* BaCdAsF [P4/nmm, No. 129], +0.75% [001] uniaxial strain: DFT-PBEsol lowest ω_opt(Γ) (< 0 if imaginary) 58.02 cm-1
* As₂SeOBr₂ [Pm, No. 6]: r²SCAN+D3(BJ) effective mass of electrons 0.48 mₑ
* ZrCo5 [Cmmm]: WC (remark: doubtful: it includes the strain energy of another functional's geometry) energy per atom referenced to the F4̄3m structure 70.12 meV/atom
* V-Cr-Rh compound V₂CrRh₉ [P4/mmm, No. 123]: DFT-PBEsol D(E) averaged from about 0.4 eV below to about 0.4 eV above EF 0.862 states/eV per atom, DOS spin polarization near EF 22.18 %, G_Hill 177.5 GPa, Hill-averaged Young's modulus 440.0 GPa, single-crystal elastic constant C11 455.4 GPa, single-crystal elastic constant C12 193.4 GPa
* Sn₃SeTe₂ [P3̄m1, No. 164], P3̄m1 ordered phase, 33% dissimilar pairs: PET-OMat-S (machine-learned potential) volume 31.1 Å3/atom
* Zn4SeTe3 [Cmmm]: PET-MAD-S 1.6 (machine-learned potential) formation energy -0.31 eV per atom
* Co-Ni-Fe-Cu compound CoNiFeCu [Pmm2, No. 25], (001) plane strained biaxially by +1.5%: DFT-PBEsol longest Cu–X distance (X = first-shell neighbor) 2.512 angstrom, (001) out-of-plane strain -1.126 %
* V-Rh compound V₂Rh [I4/mmm, No. 139]: SevenNet-0 (machine-learned potential) lowest ω_opt(Γ) (< 0 if imaginary) 133.4 cm-1
* Gd-Y-In-Al compound GdYIn₂Al₄ [P4/mmm, No. 123]: DFT-PBEsol single-crystal elastic constant C13 34.54 GPa, single-crystal elastic constant C33 142.9 GPa, single-crystal elastic constant C44 57.50 GPa, largest local magnetic moment (spin contribution) 6.973 μB, isotropic Poisson ratio (VRH) 0.193, longitudinal wave velocity of the polycrystalline aggregate 4.990 km/s
* ordered Hg₀.₇₅Mg₀.₂₅Te [R3m, No. 160]: hybrid DFT (HSE06) calculated bandgap energy 0.40 eV
* NpSi2 [C2/c], +3.6% uniaxial strain along [010]: DFT-PBEsol volume 18.0 Å3/atom
* Ru-Ni-Pt compound RuNi₃Pt₂ [P3m1, No. 156]: PET-OMat-S (machine-learned potential) lowest ω_opt(Γ) (< 0 if imaginary) 44.52 cm-1
* Cs₂AlH₅ (cesium aluminum hydride) [P4/mmm, No. 123]: mBEEF volume 21.2 Å3/atom
* SnGeBi₄Te₈ [Cm, No. 8], +3% strain along the [010] axis, no transverse cell relaxation: HSE06@PBE (remark: doubtful: the k-points may have missed a band edge, or a crossing of bands) calculated bandgap energy 0.27 eV
* Ir-Hg-Ga compound Ir₂HgGa [Pm3̄m, No. 221]: DFT (r2SCAN) D(E) averaged from about 0.4 eV below to about 0.4 eV above EF 0.377 states/eV per atom
* Mo4Co3Ni3 [P3m1]: PBEsol+DMFT largest long-lived d-shell local moment in the paramagnetic state 1.144 μB, maximum equal-time d-shell moment 1.763 μB, quasiparticle mass enhancement 2.048
* TlPbCl3 [Pnma]: hybrid DFT (HSE06) calculated smallest direct gap 4.026 eV
* SnMnS₃ (tin manganese sulfide) [P2₁/m, No. 11], cell parameters taken from CoMnS₃: DFT (r2SCAN) calculated bandgap energy 0.00 eV
* Pt3Pd2In [Fddd], at 7.5 GPa: DFT (r2SCAN) volume 15.3 Å3/atom
* Ni₂CoTaO₆ (nickel cobalt tantalum oxide) [R3, No. 146]: DFT-PBEsol volume 10.0 Å3/atom
* chromium disulfide [Fmm2, No. 42], cell parameters taken from VS₂: r²SCAN-L median ħω of optical transitions 1.983 eV
* NaBa₂Fe₂N₃ (sodium barium iron nitride) [C2/c, No. 15]: DFT-PBEsol largest local magnetic moment (spin contribution) 1.802 μB
* MgGaAlSe2STe [P1]: r²SCAN0 calculated bandgap energy 3.84 eV
* cyclodecasulfur (sulphur): rev-vdW-DF2 hole effective mass (harmonic mean over directions) 1.898 mₑ